First-principles data

At the r2SCAN on HSE06 geometries level, the Ge_Zr–Al_Zr complex in monoclinic zirconium(IV) oxide (No. 14) (charge 0, spin 1/2, about C1 symmetry, nucleus: Zr with 7 O at 2.03 to 2.29 Å, 2.21 Å from the atom with the most spin) (remark: a lower, rearranged state exists; the isotropic part is numerically unsure by about 3 MHz; the isotropic part lacks core polarization; in a test radical the isotropic part was over 25% off the all-electron value) shows an isotropic ⁹¹Zr hyperfine coupling a of 4.17 MHz.
According to r2SCAN on HSE06 geometries, the Ti_Hf–Ga_Hf complex in hafnium zirconate (No. 7) (polar orthorhombic phase, Hf and Zr in alternate (001) planes, charge 0, spin 1/2, about C1 symmetry, nucleus: Zr with 7 O at 2.03 to 2.29 Å, 3.53 Å from the atom with the most spin) (remark: hardly checked against measurements for such a metal; a lower, rearranged state exists; the isotropic part is numerically unsure by about 3 MHz; the isotropic part lacks core polarization; in a test radical the isotropic part was over 25% off the all-electron value) has an isotropic ⁹¹Zr hyperfine coupling a of 4.83 MHz.